Computed values

* Nb4N5 [#87]: GGA-PBE density of electronic states g(E) within roughly 0.2 eV on either side of the Fermi level 0.215 states/eV per atom
* Mo5Ag2 [Fmmm]: r²SCAN density of electronic states g(E) within roughly 0.2 eV on either side of the Fermi level 0.662 states/eV per atom
* SrCaTa2O6 [#44], -3.6% biaxial strain in the (001) plane, other dimensions held: LDA density of electronic states g(E) within roughly 0.2 eV on either side of the Fermi level 0.269 states/eV per atom
* SbTe4 [#124]: SCAN (remark: doubtful) density of electronic states g(E) within roughly 0.2 eV on either side of the Fermi level 0.357 states/eV per atom
* Sr2CuO2Br2 [#139], +0.75% uniaxial strain along [001]: r²SCAN+D3(BJ) density of electronic states g(E) within roughly 0.2 eV on either side of the Fermi level 0.120 states/eV per atom, strain energy 0.039 meV per atom, applied uniaxial stress (σ > 0 for tension) 0.182 GPa
* FeNiTe2 [#164]: LDA density of electronic states g(E) within roughly 0.2 eV on either side of the Fermi level 0.962 states/eV per atom, mean magnitude of the group velocity on the Fermi surface 3.003 10⁵ m/s
* PdAuSn8 [#21]: GGA-PBE (remark: doubtful) density of electronic states g(E) within roughly 0.2 eV on either side of the Fermi level 0.441 states/eV per atom
* RuSi2 [#139]: GGA-PBE density of electronic states g(E) within roughly 0.2 eV on either side of the Fermi level 0.609 states/eV per atom, mean magnitude of the group velocity on the Fermi surface 4.940 10⁵ m/s